## α-cristobalite SiO2(101) surface with 4.9 single silanol groups per nm², C atom (bonded to 2 H, C and Ga; one of 3 alike) of intact adsorbed GaEt3, coverage 0.61 per nm²
r²SCAN ΔSCF on r²SCAN+rVV10 geometries results
remark: its lab check passed, but had no case like this
C 1s core-level binding energy (CLBE, from the surface's pre-adsorption vacuum level, aligned to one measured peak): 288.83 eV

## Ru(0001) slab with H adatoms in threefold fcc sites at full monolayer coverage, C atom (in C8H25N4Ti, which has no bond to the surface; bonded to 3 H and N; one of 8 alike) of reacted Ti(NMe2)4 (turned into C8H25N4Ti (with H from the slab, with no bond to the surface)), coverage 0.99 per nm²
RPBE ΔSCF on r²SCAN+rVV10 geometries results
remark: its lab check passed, but had no case like this; other products may be lower; the hole is probably overscreened in this small cell; a charge-transfer final state, so the main line may lie higher
C 1s core-level binding energy (CLBE, Fermi-level reference, aligned to one measured peak): 286.78 eV

## bare β-Si3N4(0001), C atom (bonded to 3 H and Al) of intact adsorbed AlMe3, coverage 0.67 per nm²
r²SCAN ΔSCF on r²SCAN+rVV10 geometries results
remark: its lab check passed, but had no case like this; the surface is metastable, as it has a lower form; at best metastable, as a reacted form is lower
C 1s core-level binding energy (CLBE, from the surface's pre-adsorption vacuum level, aligned to one measured peak): 290.33 eV

## O(2×1)/Mo(110) with threefold-hollow adsorption at θ_O = 0.5, C atom (bonded to 2 H and 2 C; one of 2 alike) of intact adsorbed butanal, coverage 0.89 per nm²
RPBE ΔSCF on r²SCAN+rVV10 geometries results
remark: its lab check passed, but had no case like this
C 1s core-level binding energy (CLBE, Fermi-level reference, aligned to one measured peak): 284.45 eV

## 0.25 ML O(fcc)/Ir(111)-(2×2), C atom (bonded to 3 H and N; C-N 1.46 Å; one of 2 alike) of intact adsorbed SiMe2(NMe2)2, coverage 0.98 per nm²
PBEsol ΔSCF on r²SCAN+rVV10 geometries results
remark: its lab check passed, but had no case like this
C 1s core-level binding energy (CLBE, Fermi-level reference, aligned to one measured peak): 285.42 eV

## am-HfO2 with a surface OH concentration of 6.7 per nm², C atom (in CO2; bonded to 2 O, and to O of the surface) of reacted CO2 (turned into CHO3 (with OH from the slab, on Hf)), coverage 0.84 per nm²
PBEsol ΔSCF on r²SCAN+rVV10 geometries results
remark: its lab check passed, but had no case like this; one small patch, and a learned potential made the glass; other products may be lower; less sure, as electrons probably drifted into a level that the hole pulls down
C 1s core-level binding energy (CLBE, from the surface's pre-adsorption vacuum level, aligned to one measured peak): 293.92 eV

## amorphous InGaZnO4 with 6.9 OH per nm², C atom (bonded to H, O and 2 C) of intact adsorbed AlMe2(OiPr), coverage 0.86 per nm²
r²SCAN ΔSCF on r²SCAN+rVV10 geometries results
remark: its lab check passed, but had no case like this; one small patch, and a learned potential made the glass; the surface is metastable, as it has a lower form; a bond of the surface opens
C 1s core-level binding energy (CLBE, from the surface's pre-adsorption vacuum level, aligned to one measured peak): 291.40 eV

## TiN(111), with a full layer of O in the places of the next N, and H on one O in three, C atom (in C4H8O; bonded to H, C and O, and to O of the surface) of reacted butanal (turned into C4H9O2 (with OH from the slab, on Ti)), coverage 1.08 per nm²
RPBE ΔSCF on r²SCAN+rVV10 geometries results
remark: its lab check passed, but had no case like this; an idealized termination; other products may be lower
C 1s core-level binding energy (CLBE, Fermi-level reference, aligned to one measured peak): 287.43 eV

## bare AlN(10-10), C atom (in C3H9Si; bonded to 3 H and Si; one of 2 alike) of the adsorbed product of the step SiMe3(NMe2) → SiMe3* + NMe2*, coverage 1.08 per nm²
PBEsol ΔSCF on r²SCAN+rVV10 geometries results
remark: its lab check passed, but had no case like this; the product may have lower forms
C 1s core-level binding energy (CLBE, from the surface's pre-adsorption vacuum level, aligned to one measured peak): 288.73 eV

## pristine rhodium (111) substrate, C atom (bonded to F, and to 3 Rh of the surface) of intact adsorbed CF, coverage 1.01 per nm²
RPBE ΔSCF on r²SCAN+rVV10 geometries results
remark: its lab check passed, but had no case like this
C 1s core-level binding energy (CLBE, Fermi-level reference, aligned to one measured peak): 285.43 eV

## clean MgO(100) surface, C atom (in C5H7O2; bonded to H and 2 C) of reacted acetylacetone (enol) (split into C5H7O2 (on Mg) and H (on O)), coverage 0.71 per nm²
PBEsol ΔSCF on r²SCAN+rVV10 geometries results
remark: other products may be lower
C 1s core-level binding energy (CLBE, from the surface's pre-adsorption vacuum level, aligned to one measured peak): 288.47 eV

## gaseous (hexafluoroacetylacetonato)(vinyltrimethylsilane)copper (Cu(hfac)(vtms)), C atom (bonded to O and 2 C; one of 2 alike), isolated molecule
r²SCAN ΔSCF on r²SCAN+rVV10 geometries results
remark: its lab check passed, but lacked some of these elements
C 1s photoelectron peak position on a vacuum-referenced binding-energy scale calibrated with one experimental line: 293.28 eV
shift in C 1s core ionisation energy relative to carbon attached to 4 H in CH4 gas: 2.44 eV
initial-state contribution to the C 1s core-level shift relative to C bonded to 4 H in gas-phase CH4: 4.01 eV
final-state relaxation contribution to the C 1s chemical shift from carbon bonded to 4 hydrogen atoms in the free CH4 molecule: -1.57 eV

## pristine aluminum (111) substrate, C atom (bonded to 3 H and Al; one of 2 alike) of intact adsorbed AlMe2Cl, coverage 0.91 per nm²
r²SCAN ΔSCF on r²SCAN+rVV10 geometries results
remark: its lab check passed, but had no case like this
C 1s core-level binding energy (CLBE, Fermi-level reference, aligned to one measured peak): 283.32 eV

## CoSi2(111) (bare, Si-Co-Si termination), C atom (in CH3Cl2Si; bonded to 3 H and Si) of reacted SiMeCl3 (split into CH3Cl2Si (on Co and Si) and Cl (on Co and Si)), coverage 0.91 per nm²
r²SCAN ΔSCF on r²SCAN+rVV10 geometries results
remark: its lab check passed, but had no case like this; other products may be lower
C 1s core-level binding energy (CLBE, Fermi-level reference, aligned to one measured peak): 283.80 eV

## clean C54-TiSi2(001), C atom (bonded to H and 2 C, and to Ti of the surface) of intact adsorbed pyridine, coverage 0.64 per nm²
RPBE ΔSCF on r²SCAN+rVV10 geometries results
remark: its lab check passed, but had no case like this; the thin slab distorts; the surface is metastable, as it has a lower form
C 1s core-level binding energy (CLBE, Fermi-level reference, aligned to one measured peak): 283.96 eV

## bare Si(100) in the p(2×2) buckled-dimer reconstruction, C atom (in C4H13N2Si; bonded to 3 H and N; C-N 1.45 Å) of reacted SiH(NMe2)3 (split into C4H13N2Si (on Si) and C2H6N (on Si)), coverage 0.85 per nm²
PBEsol ΔSCF on r²SCAN+rVV10 geometries results
remark: its lab check passed, but had no case like this; other products may be lower
C 1s core-level binding energy (CLBE, from the surface's pre-adsorption vacuum level, aligned to one measured peak): 290.89 eV

## clean c-TaN(100) with a distorted structure, C atom (bonded to 3 H and Si; one of 3 alike) of intact adsorbed SiMe3(NMe2), coverage 0.65 per nm²
r²SCAN ΔSCF on r²SCAN+rVV10 geometries results
remark: its lab check passed, but had no case like this; the thin slab distorts; the surface is metastable, as it has a lower form; the slab is probably too thin, so it may be 0.4 eV off; at best metastable, as a reacted form is lower; the hole is probably overscreened in this small cell
C 1s core-level binding energy (CLBE, Fermi-level reference, aligned to one measured peak): 285.51 eV

## gaseous triethylantimony (SbEt3), C atom (bonded to 3 H and C; one of 3 alike), isolated molecule
PBEsol ΔSCF on r²SCAN+rVV10 geometries results
remark: its lab check passed, but lacked some of these elements
C 1s photoelectron peak position on a vacuum-referenced binding-energy scale calibrated with one experimental line: 290.43 eV
shift in C 1s core ionisation energy relative to carbon attached to 4 H in CH4 gas: -0.41 eV

## gaseous dicobalt hexacarbonyl tert-butylacetylene (CCTBA), C atom (bonded to 3 H and C; one of 3 alike), isolated molecule
RPBE ΔSCF on r²SCAN+rVV10 geometries results
C 1s photoelectron peak position on a vacuum-referenced binding-energy scale calibrated with one experimental line: 290.43 eV
shift in C 1s core ionisation energy relative to carbon attached to 4 H in CH4 gas: -0.41 eV

## gaseous bis(tert-butylimido)bis(dimethylamido)tungsten (W(NtBu)2(NMe2)2), C atom (bonded to 3 H and N; one of 4 alike), isolated molecule
r²SCAN ΔSCF on r²SCAN+rVV10 geometries results
remark: its lab check passed, but lacked some of these elements
C 1s photoelectron peak position on a vacuum-referenced binding-energy scale calibrated with one experimental line: 290.86 eV
shift in C 1s core ionisation energy relative to carbon attached to 4 H in CH4 gas: 0.02 eV
initial-state contribution to the C 1s core-level shift relative to C bonded to 4 H in gas-phase CH4: 1.01 eV
final-state relaxation contribution to the C 1s chemical shift from carbon bonded to 4 hydrogen atoms in the free CH4 molecule: -0.99 eV